Calculated properties

HfZrO4 (P21), Mn on Zr's site, an ordered alloy
functional: hybrid DFT (HSE06)
d_NN(Mn–O) at q = 0: 1.87 Å
Mn off-site displacement, q = 0: 0.33 Å
d_NN(Mn–O) at q = -1: 1.91 Å
Mn off-site displacement, q = -1: 0.25 Å
d_NN(Mn–O) at q = -2: 2.07 Å
Mn off-site displacement, q = -2: 0.11 Å